Computed values

Q: What does r²SCAN give for Cu₂GdO₄ in C2/c?
A: The V/N is 11 Å3/atom.

Q: What does PBE give for HgO₄Y₂ in Fd-3m?
A: The V/N is 16 Å3/atom.

Q: What does r²SCAN give for Al₄MnRh₂ in R-3m?
A: The V/N is 15 Å3/atom.

Task: estimate the HSEsol result for Cu₂Mg₂SSe₂ in R3m.
Answer: V/N 19 Å3/atom